Computed values

| crystal | space group | case | observed | functional | remark | result |
|---|---|---|---|---|---|---|
| L12 NbCo3(111) slab | Pm-3m | 10.3 Å film | - | SevenNet-l3i5 (machine-learned potential) | - | γ_surf 1.75 J/m2 |
| Hf4Sn2SiGeO16 | P-4m2 | - | - | DFT (PBEsol) | - | atomic volume 12.1 A^3/atom |
| InAl2Ga3N6 | Cm | - | - | HSE06@PBE | - | theoretical band gap 2.93 eV |
| BiSbS3 | C2/m | free-standing 2D crystal, 1 layer | - | PBE+D3(BJ) | - | theoretical band gap 1.30 eV |
| iron palladium | R-3m | Ni substituting for Pd, 25% Ni | - | DFT (PBEsol) | - | density of states N(E) averaged over approximately EF ± 0.4 eV 0.948 states/eV per atom; spin polarization near the Fermi level -59.75 %; total spin moment per cell 12.81 Bohr magnetons; maximum local spin moment 2.776 Bohr magnetons |
| NiZnGaBi(11-20) slab | P3m1 | 4.1 Å film | - | RPBE | - | work function φ 3.98 eV |
| RbBSe3 | P21/c | (001) surface, 11.9 Å film | - | DFT (PBEsol) | - | theoretical Eg (direct) 1.561 eV |
| potassium tetraoxorhenate(VII) | C2/c | neutral H interstitial, 24-atom cell | - | DFT (r2SCAN) | - | theoretical largest spacing between adjacent energy levels near the Fermi level 2.789 eV; theoretical E_LUMO − E_HOMO 1.012 eV |
| ordered GeS0.5Te0.5 | Cm | neutral Ge vacancy (site 2 of 2), under -2% of biaxial strain in the (100) plane ({0001} on the underlying hexagonal axes), 36-atom cell, from the pure elements | - | DFT (PBEsol) | - | formation enthalpy 0.61 eV |
| Ni2Ge | Pnma | - | - | SevenNet-0 (machine-learned potential) | - | atomic volume 11.9 A^3/atom |
| BeZnSi2C2S2 | - | free-standing 2D crystal | - | PET-OMat-S (machine-learned potential) | doubtful: the cell and its end members may not have kept one structure | enthalpy of mixing from the two-dimensional end members BeSiCS and ZnSiCS of the same structure type -14.65 meV/atom |
| InGaNAs | P3m1 | - | - | PET-OMat-S (machine-learned potential) | - | frequency of the lowest Γ-point optical mode (negative values denote imaginary frequencies) 69.99 cm-1 |
| In3PAs2 | C2 | - | - | SevenNet-l3i5+D3(BJ) (machine-learned potential) | - | bulk modulus B 57 GPa |
| Pb2SnS2Te | P3m1 | F substituting for S (next to 6 Pb), 1 in 8 | - | RPBE | doubtful: it includes the strain energy of another functional's geometry | energy of substitution -1.64 eV |
| BiAl3O6 | R3 | - | - | PBE+D3(BJ) | - | theoretical largest spacing between adjacent energy levels near the Fermi level 2.710 eV; theoretical E_LUMO − E_HOMO 2.710 eV |
| Y2Pt2BiSb(11-20) slab | R3m | 4.7 Å film | - | PET-OMat-S (machine-learned potential) | - | γ_surf 0.98 J/m2 |
| cubic Laves phase CaRh2 | - | Pt substituting for Rh, 1 in 16 | - | DFT (PBE) | - | energy of substitution -0.99 eV |
| wurtzite CdS | P63mc | (10-10) surface, 3.6 Å film | bulk CdS (hexagonal, P63mc): band gap = 2.42 eV | PBE0@PBE | - | theoretical band gap 3.66 eV |
| MgHg2(110) slab | I4/mmm | 8.3 Å film | - | DFT (PBE) | - | work function φ 4.01 eV |
| FeNiB | Ima2 | - | - | DFT (PBEsol) | - | density of states N(E) averaged over approximately EF ± 0.4 eV 0.809 states/eV per atom; spin polarization near the Fermi level -38.87 %; maximum local spin moment 1.757 Bohr magnetons |
| NiW | P4/mmm | (110) surface, 5.6 Å film | - | DFT (PBEsol) | - | work function φ 4.46 eV |
| beta-MoSi2 | P6222 | neutral Mo vacancy, 27-atom cell, Si-rich | - | DFT (PBE) | - | formation enthalpy 1.56 eV |
| HfGa(11-20) slab | P-6m2 | 6.2 Å film | - | DFT (PBE) | - | γ_surf 1.27 J/m2 |
| Co2NiRuSi8 | Pmm2 | - | - | MACE-MPA-0 (machine-learned potential) | doubtful: the cell and its end members may not have kept one structure | E_mix (ref. CoNiSi4 and CoRuSi4, both Pmmn) -5.197 meV/atom |